Simulation summary

r²SCAN run on intermetallic LaScAu4Zn2 in R-3m finished: plasma energy ħω_p = 4.78 eV, Fermi velocity vF (rms) = 5.46 ×10⁵ m/s, ρ·λ = 13.1 ×10⁻¹⁶ Ω m², lowest free-carrier plasma energy = 3.20 eV, maximum Drude plasma frequency = 5.40 eV, ρ0λ along the best axis = 10.6 ×10⁻¹⁶ Ω m²